Calculated properties

| Formula | Space group | measured | Theory | Result |
|---|---|---|---|---|
| Ni₂OS | R3̄m, no. 166 | - | SCAN | magnetic moment 0.00 μB/atom |
| SiGe | P3m1 | - | PBEsol | arithmetic mean of the Voigt and Reuss shear moduli 53.16 GPa; Hill Young's modulus E_H 131.1 GPa; C11 160.5 GPa; C12 51.05 GPa; C13 31.40 GPa |
| Eu2MgB2O6 | R-3m | - | PBE+U | length of lattice vector a 5.234 Å; lattice constant c 16.27 Å |
| diamond-cubic germanium | - | density 5.33 g/cm³ (cubic, 298 K), a = 5.66 Å (298 K) | PBEsol | calculated density 5.286 g/cm^3; average nearest-neighbor distance ⟨d_NN⟩ 2.456 Å; length of lattice vector a 5.673 Å; average distance from the Ge site to its 4 nearest neighbors 2.456 Å |